R-3m Sr3V2O8(01-12) on R-3m KErTe2(10-14) was studied in r2SCAN+rVV10 with HSE06 band edges (remark: 4f levels left out), where its valence band offset E_v(Sr3V2O8) − E_v(KErTe2) equals -3.71 eV and its conduction band offset E_c(Sr3V2O8) − E_c(KErTe2) equals -0.13 eV.

Within r²SCAN, amorphous Si0.8Zr0.2O2 on Ga2AsSb (remark: a learned potential made the glass; this method failed its lab check) is found to have a dielectric layer mass density of 2.627 g/cm3 and a gate dielectric optical permittivity ε_opt of 2.398.

an orthorhombic YScO3(001)/orthorhombic LaInO3(100) junction was studied in r2SCAN+rVV10, where its work of separation per unit area equals 2.78 J m-2, its minimum interfacial distance equals 2.07 Å and its interface dipole equals -0.41 eV.

orthorhombic Ag3Sn(001)/tetragonal ZnF2(100) was studied in r2SCAN+rVV10 with HSE06 band edges (remark: this method failed a lab check: a barrier's change between two metals on one substrate), where its n-SBH equals 0.42 eV and its p-SBH equals 5.73 eV.

Within r2SCAN+rVV10 with HSE06 band edges, a GaTe/BiOBr van der Waals heterostructure (remark: this method failed a lab check: barrier for holes) is found to have a valence band offset E_v(BiOBr) − E_v(GaTe) of -2.289 eV.

a tetragonal HfO2(001) (distorted by relaxation)/tetragonal WSi2(001) junction was studied in r2SCAN+rVV10 (remark: this method missed its lab check), where its normal component of the film's electronic dielectric tensor equals 4.54.

Within r2SCAN+rVV10, a tetragonal FePt(001)/trigonal La2O2S(01-11) junction is found to have a minimum interfacial distance of 2.02 Å and an interface dipole of 1.66 eV.

Within r2SCAN+rVV10, CoAl(110) on HfO2(−111) (baddeleyite structure) is found to have a metal–substrate distance of 1.35 Å.